Calculated properties

Calculations on gallium on the arsenic site near the interface of Al2O3 on cation-terminated In0.5Ga0.5As(001) (in In0.5Ga0.5As, 7.9 Å from Al2O3/In0.5Ga0.5As interface 2, lower cation-terminated In0.5Ga0.5As(001) face, site coordinated by 2 Ga and 2 In) with HSE (remark: one site in one model) yield a net spin magnetic moment in charge state -1 of 1 μB, a minimum bond length at the Ga atom (Ga–Ga bond), charge state -1 of 2.410 Å, an IAO atomic charge of Ga for the defect in charge state -1 of -0.33 e and a maximum Hirshfeld spin moment on a single atom (Ga), charge state -1 of 0.23 μB. Calculations on a C dangling bond (backed by three Si, a C adatom over a second-layer C) with added NH2 near the interface of SiO2 on the polar faces of 4H-SiC (depth 0.4 Å in a-SiO2 from interface 1, on Si-face 4H-SiC (0001)) with HSE (remark: one site in one model; its depth differs with its charge) yield a net spin magnetic moment in charge state 0 of 0.00 μB. Calculations on an isolated Br atom on free-standing 1L h-BN with a hexagonal six-atom pore whose 6 rim atoms are each bonded to one H (at the point of landing) with RPBE-D3(0) on r2SCAN+rVV10 geometries yield a total spin moment M_s of 1 μB. Calculations on N_O point defect close to the interface of amorphous Al2O3 on amorphous InGa3Zn2O8 (0.2 Å deep in the a-InGa3Zn2O8 layer measured from interface 1, bonded to 1 Al, 1 Ga and 1 Zn) with HSE (remark: one site in one model) yield a net spin magnetic moment in charge state -1 of 0.00 μB, a shortest bond length of the N atom, to Ga, charge state -1 of 1.870 Å and an IAO atomic charge of N for the defect in charge state -1 of -1.22 e. Calculations on Ga-for-As substitution near the interface of pseudomorphic Al0.25Ga0.75As on GaAs(001) (GaAs side of interface 1, depth 0.9 Å, 4 Ga first neighbours) with HSE (remark: one site in one model) yield a net spin magnetic moment in charge state -1 of 1 μB, a minimum bond length at the Ga atom (Ga–Ga bond), charge state -1 of 2.381 Å, an IAO atomic charge of Ga for the defect in charge state -1 of -0.28 e and a maximum Hirshfeld spin moment on a single atom (Ga), charge state -1 of 0.22 μB. With HSE, we obtain for an O vacancy near the interface of monoclinic ZrO2 with its (001) face on amorphous SiO2 (interface 2, depth 4.6 Å into a-SiO2, 2 silicon neighbors) (remark: one site in one model) a net spin magnetic moment in charge state 0 of 0.00 μB and a shortest Si···Si separation across the vacancy, charge state 0 of 2.45 Å. With HSE, we obtain for (V_O + H) near the interface of amorphous SiO2 with overlying monoclinic HfO2(001) (at a depth of 0.6 Å in amorphous SiO2 from interface 1) (remark: one site in one model; the passivant doesn't stay bonded at the defect) a net spin magnetic moment in charge state +3 of 0.00 μB, a shortest bond length of the H atom, to O, charge state +3 of 1.001 Å and an IAO atomic charge of H for the defect in charge state +3 of 0.41 e. Calculations on interstitial H near the interface of amorphous Al2O3 on ZnO(11-20) (1.8 Å into the amorphous Al2O3 from interface 1, bonded to 1 O at charge +1, bonded to 1 Al at charge -1) with HSE (remark: one site in one model) yield a net spin magnetic moment in charge state +1 of 0.00 μB, a shortest bond length of the H atom, to O, charge state +1 of 0.991 Å and an IAO atomic charge of H for the defect in charge state +1 of 0.39 e. Calculations on oxygen vacancy near the a-HfO2/a-Al2O3 interface (interface 1, depth 4.1 Å into a-Al2O3, 3 aluminum neighbors) with HSE (remark: one site in one model) yield a net spin magnetic moment in charge state +2 of 0.00 μB and a shortest Al···Al separation across the vacancy, charge state +2 of 3.35 Å. Calculations on interstitial O near the a-HfO2/a-InGaZnO4 interface (0.8 Å into the amorphous InGaZnO4 from interface 2, bonded to 1 Hf + 1 In + 1 O at charge +1, bonded to 1 Ga + 2 Hf at charge -2) with HSE (remark: one site in one model) yield a net spin magnetic moment in charge state +1 of 1 μB, a minimum bond length at the O atom (O–O bond), charge state +1 of 1.291 Å, an IAO atomic charge of O for the defect in charge state +1 of -0.19 e and a maximum Hirshfeld spin moment on a single atom (O), charge state +1 of 0.46 μB. With r²SCAN, we obtain for amorphous SiOₓ (x = 1.5) containing one interstitial Ir atom (net charge +1, mean of per-cell minimum-energy sites) (remark: the glass is a bond-switching model) a total magnetization of 0.0 μB. Calculations on a regular Si-Si bond with added H and F near the interface of SiO2 on Si0.75Ge0.25(001) strained to Si (1.6 Å from interface 1 on the Si0.75Ge0.25 side) with HSE (remark: one site in one model; the passivant doesn't stay bonded at the defect; the defect moves or rebonds away from this site) yield a net spin magnetic moment in charge state +2 of 0.00 μB. Calculations on a single helium atom on a pristine suspended single-layer 1H-MoSe2 membrane (at the saddle point for passage through the sheet) with r2SCAN+rVV10 yield a total spin moment M_s of 0.00 μB, a magnitude of the largest atomic moment opposing the main one, in its PAW sphere of 0.55 μB and a largest local magnetic moment (magnitude, within the PAW sphere) of 0.55 μB. Calculations on interstitial H near the interface of Al2O3 on 4H-SiC(0001) (0.2 Å into the amorphous Al2O3 from interface 2, the C face, (000-1), of 4H-SiC against Al2O3, bonded to 1 C at charge +1, bonded to 1 C at charge -1) with HSE (remark: one site in one model) yield a net spin magnetic moment in charge state +1 of 0.00 μB, a shortest bond length of the H atom, to C, charge state +1 of 1.096 Å and an IAO atomic charge of H for the defect in charge state +1 of 0.17 e. With HSE, we obtain for a Si dangling bond (backed by two Si and one Ge, a centre of the Pb family) with N in place of the Si near the interface of SiO2 on Si0.5Ge0.5(001) strained to Si (0.9 Å into the Si0.5Ge0.5 from interface 1) (remark: one site in one model) a net spin magnetic moment in charge state 0 of 0.00 μB, a shortest bond length of the N atom, to Si, charge state 0 of 1.739 Å and an IAO atomic charge of N for the defect in charge state 0 of -0.98 e. Calculations on In-for-P substitution near the interface of pseudomorphic In0.5Ga0.5As on InP(001) (InP side of interface 1, depth 2.1 Å, 4 In first neighbours) with HSE (remark: one site in one model) yield a net spin magnetic moment in charge state -2 of 0.00 μB, a minimum bond length at the In atom (In–In bond), charge state -2 of 2.639 Å and an IAO atomic charge of In for the defect in charge state -2 of -0.44 e.